| Crystal | Space group | Theory | Result |
|---|---|---|---|
| BiNa<sub>2</sub>Rb | Pmmn, orthorhombic | HSE06 with spin-orbit coupling | E<sub>inv</sub> (HSE06, negative for inverted bands) -0.14 eV |
| rock-salt AsLa | - | HSE06 with spin-orbit coupling | E<sub>inv</sub> (HSE06, negative for inverted bands) 0.30 eV; HSE06+SOC band gap 0.00 eV; topological energy gap from the HSE06 hybrid functional 0.00 eV |
| AuPo2Cl | Cmcm | HSE06 with spin-orbit coupling | E<sub>inv</sub> (HSE06, negative for inverted bands) -1.42 eV; HSE06+SOC band gap 0.00 eV; topological energy gap from the HSE06 hybrid functional 0.00 eV |
| beta-BiI | C2/m | HSE06 with spin-orbit coupling | E<sub>inv</sub> (HSE06, negative for inverted bands) -0.14 eV; HSE06+SOC band gap 0.00 eV; topological energy gap from the HSE06 hybrid functional 0.00 eV |